First-principles data

Task: estimate the r2SCAN+rVV10 result for the reaction O-WF5* + MeNH2 → O-WF4(NHMe)* + HF (co-reactant's ligand exchange; following O-H* + WF6 → O-WF5* + HF; the grafted W is bonded to one O of the surface) on α-cristobalite SiO2(101) with a single-silanol surface concentration of 4.9 × 10¹⁴ cm⁻² (periodic cell with a 1.63 nm² cross section).
Answer: Δμ_z per cell (z outward, surface after the step minus surface before, any gaseous product removed) -0.08 e Å

Q: What does HSE06 on r2SCAN+rVV10 geometries give for a freestanding (001)-oriented tetragonal HfO2 (P42/nmc) thin film with a thickness of 6 cation layers (1 adsorbed HCl per face per 25 Å² surface unit cell, indices based on a 3.6 × 3.6 × 5.2 Å unit cell) (remark: not checked against measurements; the film left that phase as it relaxed, and what it became depends on the search; sensitive to the arrangement of H)?
A: The unsigned vacuum potential jump ΔV_vac between opposite faces is 0.00 eV.